r2SCAN meta-GGA predicts that Mn2Ni (space group I4_1/amd) has a Mn 3d electron count per atom (filled states) of 5.6, a barycentre of the filled part of the Mn 3d band referenced to the Fermi energy of -3.39 eV, a Ni 3d electron count per atom (filled states) of 8.9 and a barycentre of the filled part of the Ni 3d band referenced to the Fermi energy of -2.17 eV.